Calculated properties

Crystal, Symmetry, Case, lab value, Method, Remark, Result
SeO, P1, -, -, r²SCAN+rVV10, -, formation energy per atom -0.54 eV per atom
LiNi5CoO8, Immm, -, -, r²SCAN+U, -, formation energy per atom -1.28 eV per atom
PNSe, R3m, NSP calculation, -, r²SCAN+rVV10, -, formation energy per atom -0.16 eV per atom
Nd2PdPb, C2/c, -, -, r2SCAN, 4f moments left out, net magnetization 0.00 μ_B/atom
NaCuMn2Se3(0 1 0), Cmcm, -, -, r2SCAN, -, ionisation energy 4.07 eV
ZnSnSb2, R3m, "temperature: 300, doping: 20", -, r²SCAN with spin-orbit coupling, -, conductivity effective mass at an electron concentration of 10²⁰ cm⁻³ and 300 K 0.19 m₀; inertial (conductivity) effective mass at 300 K with 10²⁰ holes/cm³ 0.39 m₀
CrGa4Ge, C2/m, -, -, r2SCAN, -, crystal density 5.99 g/cm^3; formation energy with respect to competing phases 52 meV/atom; cohesive energy 3.16 eV per atom; D(E_F) 0.14 per eV per atom
HfTi3O5, P21, -, -, "the learned potential PET-MAD, at its own relaxed structure and not DFT's", -, "V_0 (MLIP-relaxed structure) 11.27 Å³/atom; formation energy ΔE_f with structures relaxed and evaluated by a machine-learned interatomic potential -3.069 eV per atom; ML-potential decomposition energy (negative if stable, all structures relaxed with the same potential) 87 meV/atom"
Pd2Bi, C2/m, -, -, r²SCAN+rVV10, -, crystal density 12.73 g/cm^3; cohesive energy 4.03 eV per atom; D(E_F) 0.514 per eV per atom
Sr2YMnO5, P4/nmm, -, -, r²SCAN+U, -, atomic volume 14.1 Å³/atom
MgCuAs(1 1 1), Pnma, -, -, r2SCAN, -, surface energy per unit area 0.80 J/m^2
Gd2Mo2O7, I41/a, -, -, r²SCAN+U, -, G 90 GPa; elastic modulus (E) 234 GPa
ZnScInSe4, C2/c, -, -, r²SCAN+rVV10, -, crystal density 5.09 g/cm^3; cohesive energy 3.88 eV per atom
Bi2CoSnO6, P21/c, -, -, r²SCAN+U+rVV10, -, crystal density 9.03 g/cm^3; formation energy with respect to competing phases 38 meV/atom
PbGeO4, P2/c, (001) surface, -, r2SCAN, may be polar, surface energy per unit area 1.26 J/m^2
wakefieldite (YVO4), -, -, bulk modulus 138 GPa, r2SCAN, -, incompressibility 139 GPa
Ti3C, P3m1, -, -, r2SCAN, -, formation energy per atom -0.54 eV per atom
CsBH4, F-43m, -, -, diffusion Monte Carlo on cohesion (with LDA's fixed nodes), -, DMC cohesive energy 3.17 eV per atom
Co4Mn4Al3SiP4N16, P-4, -, -, r2SCAN, -, maximum local moment m_max 3.80 μ_B; magnetisation μ_0M 0.32 T; magnitude of the spin polarization at the Fermi level 100 %; energy gain of the FM state over the most stable alternative spin configuration -219 meV per magnetic atom
MoNi4P, P21/m, -, -, r2SCAN, -, crystal density 8.84 g/cm^3; formation energy with respect to competing phases 43 meV/atom; cohesive energy 4.88 eV per atom; D(E_F) 0.92 per eV per atom
Nb2V4O9, Cc, -, -, HSE06, -, calculated band gap E_g 1.14 eV
Ti2Nb6O11, C2/m, -, -, r²SCAN+U, -, formation energy per atom -2.73 eV per atom
Mo2O3, R-3c, -, -, HSE06, -, atomic volume 10.7 Å³/atom
LiMn2FeTe4, I-42m, -, -, r²SCAN+rVV10, -, maximum local moment m_max 4.29 μ_B; magnetisation μ_0M 0.25 T; energy gain of the FM state over the most stable alternative spin configuration -238 meV per magnetic atom
Cu4PdAl5O10, C2/m, -, -, r2SCAN, the magnetic order is undecided, maximum local moment m_max 0.09 μ_B; magnetisation μ_0M 0.02 T; magnitude of the spin polarization at the Fermi level 45 %; energy gain of the FM state over the most stable alternative spin configuration 1 meV per magnetic atom
AlSiTe3, P-31m, -, -, diffusion Monte Carlo on cohesion (with LDA's fixed nodes), -, DMC cohesive energy 3.46 eV per atom
YMg2Pt, Cmcm, -, -, revTPSS, -, atomic volume 21.6 Å³/atom
FeAl3Si2, Pbcn, -, -, "r²SCAN+DMFT at 600 K with a fixed double counting, paramagnetic", -, "band gap of the paramagnetic state from DMFT 0.0 eV; DMFT mass renormalization 1.08; γ_DMFT per f.u. 4.2 mJ/(mol K²); largest single-axis instantaneous local moment from dynamical mean-field theory 1.56 μ_B; DMFT long-time local moment along one axis in the paramagnetic state, maximum over sites 0.09 μ_B"
InAlSn, P2, -, -, r2SCAN, -, crystal density 5.45 g/cm^3; cohesive energy 3.03 eV per atom; D(E_F) 0.33 per eV per atom
AcNi2Ge, R-3m, -, -, r2SCAN, -, incompressibility 96 GPa
Li4Ba2Fe2Al2As5P, Pmm2, -, -, r2SCAN, -, calculated band gap E_g 0.12 eV
AuGaSiO5, P2/m, -, -, r2SCAN, -, crystal density 6.14 g/cm^3; cohesive energy 4.90 eV per atom